Task: estimate the r²SCAN result for S (space group P3221) (remark: doubtful: it relaxed to a cell whose proportions differ from the given one's by over 8%).
Answer: hole effective mass mh* harmonically averaged over directions 1.091 m_e

Q: What does r²SCAN give for PbZrO2Se (space group #123) (at 15 GPa) (remark: doubtful: the cell may not be fully relaxed)?
A: The hole effective mass mh* harmonically averaged over directions is 0.161 m_e.

Task: estimate the GGA-PBE result for ordered ZnS0.25Se0.375Te0.375 (space group #6).
Answer: hole effective mass mh* harmonically averaged over directions 0.255 m_e

Q: What does GGA-PBEsol give for ordered Mg0.2Zn0.8Se (space group #160) (on the lattice of CdZn4Se5)?
A: The hole effective mass mh* harmonically averaged over directions is 0.257 m_e.

Q: What does DFT-LDA give for ordered Sc0.5In0.5N (space group #166)?
A: The hole effective mass mh* harmonically averaged over directions is 0.406 m_e.

Q: What does GGA-PBE give for RbNaH2O2 (space group Pm) (remark: doubtful)?
A: The hole effective mass mh* harmonically averaged over directions is 1.958 m_e.

Task: estimate the GGA-PBEsol result for PbSb2O6-type CaSb2O6 (space group P-31m).
Answer: hole effective mass mh* harmonically averaged over directions 3.211 m_e

Task: estimate the GGA-PBEsol result for BaSrHfTiO6 (space group Pmmm) (-1% biaxial strain in the (100) plane) (remark: doubtful).
Answer: hole effective mass mh* harmonically averaged over directions 1.263 m_e